First-principles data

r2SCAN meta-GGA run on Zn2GeTe4 (space group No. 121) finished: formation enthalpy = -0.33 eV atom⁻¹
r2SCAN meta-GGA run on Cd8TeSe4S3 (space group No. 156) finished: formation enthalpy = -0.73 eV atom⁻¹
OFR2 run on ordered Ta2.5Nb0.5Te4 (space group No. 6) (remark: doubtful: it includes the strain energy of another functional's geometry) finished: formation enthalpy = -0.36 eV atom⁻¹
PET-MAD-S 1.6 (machine-learned potential) run on Ge2Mg2Se3Te (space group Cm) finished: formation enthalpy = -0.70 eV atom⁻¹
r2SCAN+D3(BJ)-ATM run on rhombohedral lanthanum gallate finished: formation enthalpy = -3.01 eV atom⁻¹
DFT (PBEsol) run on Sn4Au3Ag3Sb4 (space group No. 2) finished: formation enthalpy = -0.05 eV atom⁻¹
mBEEF run on ordered Cd0.25Hg0.75Se (space group No. 215) finished: formation enthalpy = -0.32 eV atom⁻¹
MACE-MPA-0+D3(BJ) (machine-learned potential) run on ordered Sn0.5Ge0.5Se2 (space group No. 15) finished: formation enthalpy = -0.30 eV atom⁻¹
MACE-MPA-0 (machine-learned potential) run on Ba2AuP (space group R-3m) finished: formation enthalpy = -0.87 eV atom⁻¹
HSE06 hybrid DFT run on Ni3Pd4TiGe4 (space group No. 111) (remark: doubtful: it includes the strain energy of another functional's geometry) finished: formation enthalpy = -0.46 eV atom⁻¹
DFT (PBEsol) run on Nb2BAs (space group No. 194) finished: formation enthalpy = -0.76 eV atom⁻¹
DFT (PBEsol) run on AlIn2Sr2 (space group No. 12) finished: formation enthalpy = -0.41 eV atom⁻¹